Computed values

Compound & Symmetry & Theory & Mean Bader charge (Ba) [e] & Mean Bader charge (Hg) [e] & Mean Bader charge (Cr) [e] & Mean Bader charge (O) [e] \\
\hline
Ba1 Cr2 Hg1 O8 & R$\bar{3}$ & r²SCAN & 1.69 & 1.30 & 2.16 & -0.91 \\